Simulation summary

GaAl7N8 (Cm), interstitial Ta, an ordered alloy by r2SCAN with HSE06 band edges (remark: a lower state may be missing; a further charge may be stable) => most positive stable charge state 5 e, lowest thermodynamically stable charge state -1 e
zinc-blende gallium antimonide (F-43m), silicon at an interstitial site (Si_{i}) by r2SCAN+rVV10 with HSE06 band edges (remark: a lower state may be missing) => most positive stable charge state 2 e